Calculated properties

Q: What does G0W0@ωB97X-D3(BJ)//ωB97X-D3(BJ) give for gaseous IrCp(CO) (name: carbonyl(cyclopentadienyl)iridium) (remark: not checked against measurements; a ground state's spin is unsure)?
A: The binding energy of occupied level 1 (counted from the highest, with levels of like energy grouped) is 7.2 eV, the binding energy of occupied level 2 (counted from the highest, with levels of like energy grouped) is 7.4 eV, the binding energy of occupied level 3 (counted from the highest, with levels of like energy grouped) is 8.1 eV, the binding energy of occupied level 4 (counted from the highest, with levels of like energy grouped) is 8.4 eV, the binding energy of occupied level 5 (counted from the highest, with levels of like energy grouped) is 8.7 eV and the binding energy of occupied level 6 (counted from the highest, with levels of like energy grouped) is 9.1 eV.

Task: estimate the HSE06 on r²SCAN geometries result for a Zn atom (bonded to 4 O; 2.98 Å from the defect) at an O vacancy (charge +2; the missing O was bonded to 1 In, 1 Ga and 2 Zn; nearest metals Zn at 1.9 Å, Ga at 2.2 Å, In at 2.6 Å, Zn at 2.7 Å and Zn at 3.0 Å) in InGaZnO4 (amorphous, low density, 4.75 g/cm³) (remark: such values missed their lab check; a learned potential made the glass; includes a lasting rearrangement of the glass).
Answer: quadrupole coupling C_Q of ⁶⁷Zn 34.0 MHz

Q: What does ωB97X-D3(BJ) give for the gas-phase conversion of SiCl4 to SiCl3OCH2CH3 via protonolysis by CH3CH2OH with release of HCl?
A: The reaction entropy at 298 K and 1 bar is -6.1 J/(mol K) and the zero-point contribution to the reaction enthalpy is -9.2 kJ/mol.

Task: estimate the r²SCAN+rVV10 result for rock-salt MgO with 1 Al in place of Mg and 1 N in place of O in a 16 f.u. cell (lowest arrangement found, stress-free, space group I4mm) (remark: not checked against measurements).
Answer: mean bond length of Mg 2.096 Å, shortest bond of Mg 2.068 Å, effective coordination number of Mg 6, largest displacement of Mg from its ideal site 0.09 Å, mean bond length of Al 1.997 Å and shortest bond of Al 1.903 Å

Task: estimate the harmonic transition-state theory on optB88-vdW//rev-vdW-DF2 result for Hf(NH2)I3(ads) → Hf(NH)I3(ads) + H(ads) on HfN(100) with mixed Hf/N termination (remark: the same calculation in rev-vdW-DF2 missed its lab check on barriers).
Answer: log10 of the forward rate constant in s⁻¹ (200 °C) 0.6, log10 of the forward rate constant in s⁻¹ (300 °C) 2.8, log10 of the forward rate constant in s⁻¹ (400 °C) 4.4 and log10 of the backward rate constant in s⁻¹ (300 °C, per site at unit coverages) -2.7

Task: estimate the r2SCAN meta-GGA result for the recoil ejection of S from the surface of initially clean Mo(100) with 10.1 S atoms added per nm² (kick along the outward normal to the S atom, which has 4 S-Mo bonds to the surface and is outermost, 0.79 nm² cell at 0 K) (remark: this method missed its lab check on differences between elements' cohesive energies).
Answer: frozen-atom removal energy (to take neutral S far away with every atom frozen) 5.40 eV

Task: estimate the TASK result for C on O's site with added F near the interface of amorphous SiO2 on amorphous InGaZnO4 (5.4 Å into the amorphous InGaZnO4 from interface 1) (remark: one site in one model; one charge is only metastable; the glass itself may hold the carrier; includes a wider rearrangement of the stack; an unsure charge correction; the same calculation in HSE06 missed its lab check).
Answer: transition level above valence band of amorphous InGaZnO4 (+4/+3) -0.15 eV

Q: What does HSE06-D3(BJ)//r²SCAN+rVV10 give for the reaction N (adatom) + Si (top layer) → N (top layer) + Si (adatom) (an adatom's exchange into the top layer) on clean Si0.5Ge0.5(001)-2×1, strained to the lattice of Si (−2.0%) (2.36 nm² cell) (remark: not checked against measurements; a bare dimer is flat rather than buckled in some state; may be too high, as neighbouring dimers tilt alike at a saddle; one random arrangement of the alloy)?
A: The activation barrier (from an intermediate) is 1.27 eV and the reverse barrier (from an intermediate) is 0.71 eV.

Q: What does PBEsol on r²SCAN geometries give for Na migration by the vacancy mechanism in ZrSi2 (Cmcm) (on Si's site, paired with a vacancy of Si, axes c < a < b) (remark: the same calculation in r2SCAN missed its lab check)?
A: The activation energy of diffusion at a fixed vacancy concentration is 1.17 eV.

Q: What does r²SCAN on r²SCAN+rVV10 geometries give for a surface N atom (bonded to 3 Al, and to Mo of the adsorbate; level with the adsorbate-free surface's top heavy atom) beside reacted MoF6 (split into F4Mo (on Al and N) and 2 × F (on Al)) on bare AlN(10-10) (coverage 1.08 per nm²) (remark: other products may be lower; less sure, as electrons probably drifted into a level that the hole pulls down)?
A: The Bader charge of N (with the core hole, counting its charge) is -1.53 e.

Q: What does DFT (PBEsol) give for BaZrO3 (barium zirconate) (Pm-3m) (cubic perovskite structure)?
A: The lattice constant a is 4.182 Å.

Q: What does r2SCAN meta-GGA give for an O atom (of a hydroxyl; neighbours In at 2.22 Å (which has 5 O), In at 2.30 Å (6 O), In at 2.38 Å (6 O); H at 0.980 Å; 0.98 Å from the defect) at interstitial H (charge +1; as a hydroxyl; nearest metals In at 2.4 Å, In at 2.6 Å, In at 2.7 Å, In at 2.9 Å and In at 3.0 Å) in In2O3 (amorphous) (remark: not checked against measurements; a learned potential made the glass; without the cell's charged background, about 0.2 eV higher per unit of positive charge; with the core hole its sign may differ)?
A: The initial-state O 1s binding-energy shift (relative to its element's mean in the defect-free film) is 0.90 eV and the initial-state O 1s binding-energy shift (relative to the same atom without the defect) is 1.32 eV.

Q: What does DD-r²SCAN give for La on Zr's site next to interstitial H in HfZrO4 (Pc) (an ordered alloy, in its lowest form at each charge) (remark: not checked against measurements)?
A: The lowest principal value of the elastic dipole (positive if it expands the crystal) (charge -2, Fermi level at the valence band top) is 14.2 eV, the middle principal value of the elastic dipole (positive if it expands the crystal) (charge -2, Fermi level at the valence band top) is 19.3 eV and the highest principal value of the elastic dipole (positive if it expands the crystal) (charge -2, Fermi level at the valence band top) is 33.4 eV.

Task: estimate the PBEsol ΔSCF on r²SCAN+rVV10 geometries result for a C atom (bonded to 3 H and C; one of 2 alike) of intact adsorbed iPrOH on bare Rh(111) (coverage 1.01 per nm²) (remark: not checked against measurements).
Answer: core-level C 1s binding-energy shift (relative to C bonded to 3 H and C in gaseous iPrOH, a mean over 2 such atoms, after adding the adsorbate-free surface's work function) -1.00 eV

Q: What does LAK on r²SCAN geometries give for a Ga atom (bonded to 4 O; 2.90 Å from the defect) at an O vacancy holding one H (charge -1; as H on metal; the missing O was bonded to 2 Ga and 1 Zn; nearest metals Zn at 1.6 Å, Ga at 1.7 Å, Ga at 1.9 Å, Ga at 3.2 Å and Ga at 3.2 Å) in amorphous mixed oxide of indium, gallium and zinc in the atomic proportions 1:4:1 (remark: such values missed their lab check; a learned potential made the glass; metals trap two of the electrons, and in HSE06 such forms are almost never as stable as charge +1)?
A: The quadrupole coupling C_Q of ⁷¹Ga is -22.5 MHz.

Q: What does harmonic transition-state theory on RPBE//rev-vdW-DF2 give for the reaction Al(CH3)2Cl* → Al(CH3)Cl* + CH3* on Al-terminated RuAl(100) precovered with 1.9 dmbd per nm² (1.61 nm² cell, dmbd: 2,3-dimethylbutadiene) (remark: may be too fast, as any rise to the separated fragments isn't counted)?
A: The log10 of the forward rate constant in s⁻¹ (200 °C) is 4.8, the log10 of the forward rate constant in s⁻¹ (300 °C) is 6.3, the log10 of the forward rate constant in s⁻¹ (400 °C) is 7.3 and the log10 of the reaction probability per collision from the gas (300 °C, if the layer doesn't block it) is -13.6.

Q: What does r2SCAN meta-GGA give for an O atom (neighbours Zn at 1.97 Å (which has 4 O), In at 2.23 Å (5 O), In at 2.27 Å (5 O), In at 2.33 Å (6 O); 2.8 Å from the defect) at interstitial H (charge -1; as H on metal; nearest metals In at 1.7 Å, In at 1.8 Å, In at 2.7 Å, Zn at 3.4 Å and Zn at 3.6 Å) in In-Zn-O in the amorphous phase (In:Zn at. ratio 5:1) (remark: not checked against measurements; a learned potential made the glass; usually not the lowest form at this charge; without the cell's charged background, about 0.2 eV higher per unit of positive charge; with the core hole its sign may differ)?
A: The initial-state O 1s binding-energy shift (relative to its element's mean in the defect-free film) is -0.28 eV and the initial-state O 1s binding-energy shift (relative to the same atom without the defect) is -0.72 eV.

Task: estimate the r²SCAN ΔSCF result for an O atom (neighbours Ga at 1.99 Å (which has 6 O), In at 2.22 Å (4 O), In at 2.23 Å (6 O), In at 2.36 Å (4 O); 2.64 Å from the defect) at interstitial H (charge -1; as H on metal; nearest metals In at 1.8 Å, In at 2.0 Å, Ga at 2.4 Å, Ga at 3.3 Å and Ga at 3.6 Å) in In-Ga-O in the amorphous phase (In:Ga at. ratio 2:1) (remark: not checked against measurements; a learned potential made the glass; usually not the lowest form at this charge; without the cell's charged background, about 0.2 eV higher per unit of positive charge).
Answer: core-level O 1s binding-energy shift (relative to its element's mean in the defect-free film) -0.75 eV

Q: What does HSE06 hybrid DFT give for a C–H defect pair (C_{Si}–H_{i}) in β-silicon carbide (3C polytype, charge 0, spin 1/2, about C3v symmetry, nucleus: C with 1 C at 1.57 Å and 3 Si at 1.90 to 1.95 Å, 1.57 Å from the atom with the most spin, mean of 3 alike)?
A: The principal ¹³C hyperfine value (smallest in size) is -10.1 MHz, the principal ¹³C hyperfine value (middle in size) is -14.5 MHz, the principal ¹³C hyperfine value (largest in size) is -16.0 MHz and the core-polarization part of the isotropic ¹³C hyperfine coupling is 0.86 MHz.

Q: What does optB88-vdW//rev-vdW-DF2 give for the reaction Ir(EtCp)(chd)* → Ir(cyclo[C(CHCH3)CHCHCHCH])(chd)* + H* on Ir(211) precovered with 7.7 NH per nm² (1.82 nm² cell, chd: 1,3-cyclohexadiene) (remark: the same calculation in rev-vdW-DF2 missed its lab check on clean surfaces' barriers; an adsorbate's ring lies on the surface, and has nearly left its metal)?
A: The activation barrier from the adsorbed reactant is 1.06 eV.

Q: What does HSE06 ΔSCF on r²SCAN+rVV10 geometries give for a C atom (in C2H6Al; bonded to 3 H and Al; C-Al 1.95 Å) of the adsorbed product of the step AlMe3 → AlMe2* + Me* on bare rutile-phase TiO2 (110) substrate (coverage 0.87 per nm²) (remark: not checked against measurements; the product may have lower forms)?
A: The core-level C 1s binding-energy shift (relative to C bonded to 3 H and Al in gaseous AlMe3) is -0.99 eV.

Task: estimate the r²SCAN+rVV10 result for the reaction Si-O + HCl → Si-Cl + H-O of one molecule with one Si-O bond in Si28B6P4O75 model of BPSG with three B and two P for every 14 Si (at one 1.62 Å bond picked for a low transition state, with the attacked Si bonded to 4 O, and the leaving O to 2 Si at an angle of 137° to the bond) (remark: barely checked against measurements; the glass is a bond-switching model; probably about 0.2 eV too low, to judge by coupled cluster on molecules; a higher saddle may lie on the way).
Answer: transition-state energy (relative to the free gas and the empty glass) 0.74 eV and activation barrier (from the molecule's lowest state beside the bond) 1.33 eV

Q: What does r²SCAN ΔSCF on r²SCAN+rVV10 geometries give for a C atom (bonded to 3 H and Al; one of 2 alike) of intact adsorbed AlMe2(OiPr) on fluorinated monoclinic HfO2(-111), with 18.3 F per nm² (coverage 0.76 per nm²) (remark: not checked against measurements; the surface is metastable, as it has a lower form; a bond of the surface opens)?
A: The core-level C 1s binding-energy shift (relative to C bonded to 3 H and Al in gaseous AlMe2(OiPr)) is -0.12 eV, the initial-state part of the C 1s shift (relative to C bonded to 3 H and Al in gaseous AlMe2(OiPr)) is 0.80 eV and the final-state (screening) part of the C 1s shift (relative to C bonded to 3 H and Al in gaseous AlMe2(OiPr)) is -0.92 eV.

Task: estimate the HSE06-D3(BJ)//r²SCAN+rVV10 with a CCSD(T) cluster correction result for the reaction Ge-O-H* + TiCl4 → Ge-O-TiCl3* + HCl (next cycle's ligand exchange; following O-H* + GeCl4 → O-GeCl3* + HCl and then O-GeCl3* + H2O → O-GeCl2(OH)* + HCl and then O-GeCl2(OH)* + H2O → O-GeCl(OH)2* + HCl and then O-GeCl(OH)2* + H2O → O-Ge(OH)3* + HCl; the grafted Ge is bonded to one O of the surface) on α-cristobalite SiO2(101) surface with 4.9 single silanol groups/nm² (1.63 nm² cell) (remark: not checked against measurements).
Answer: adsorption energy before reaction (negative if bound) -0.86 eV, reaction energy (from the separated reactants to the separated products) -0.42 eV, reaction energy (from the separated reactants to the adsorbed products, before desorption) -0.93 eV and desorption energy of the gaseous product 0.51 eV